According to r2SCAN+rVV10, a (110) slab of cubic RhLa in No. 221 has a surface energy of 1.02 J/m2.

At the PBE (216 sites) and PyCCE level, NV⁻ in diamond with back Si at (+1.2, +1.2, 0)% strain, 0.52% ¹³C and 6% ²⁹Si shows a contact coupling a of ¹³C at C1 of 121 MHz, a nuclear memories per centre of 0.237, a Ramsey time T2* of 3.70 µs and a Hahn-echo time T2 of 1.90 ms.

According to r2SCAN, a H_i center in cubic Ga2Pd6Pr3 in No. 229 (remark: 4f moments left out) has a binding energy of one added H atom of 0.97 eV, a volume that one added H atom takes up of -3.6 Å³ and a change of the cell's net moment with one H atom added of 0.00 μB.

According to r2SCAN, Ni3Si in I4/mmm has an energy of formation of -0.39 eV/atom. In the lab, Ni3Si (Pm-3m) shows a formation enthalpy of -35.5 kcal/mol (298 K).